| compound | system | functional | remark | quadrupole coupling eQVzz/h of ⁹¹Zr [MHz] |
|---|---|---|---|---|
| m-ZrO₂ | titanium substitutional on zirconium complexed with a carbon substitutional on oxygen, charge -1, spin 1/2, on the O site with 4 Zr at a mean 2.21 Å, about C1 symmetry, nucleus: Zr with 6 O at 2.04 to 2.30 Å and 1 C at 2.35 Å, 2.35 Å from the atom with the most spin | r²SCAN on HSE06 geometries | not checked against measurements; this charge is never the stable one | -22.2 |